Computed values

crystal; system; method; Wiberg index of the scissile Si–Si bond to the leaving group; IAO net charge q(Si) of the central atom [e]; IAO-derived partial atomic charge on the Si being displaced [e]; Wiberg index of the Si–O bond just formed
intermediate in the aqueous cleavage of the Si-Si bond of SiH(SiH3)F-SiH3 (a cluster model of silicon) by water (helped by NH3); "3 further explicit waters, etchant at 1 mol/L, associative path; at this point: adduct"; ωB97M-V/SMD//B3LYP-D4; 0.95; 0.74; 0.32; 0.55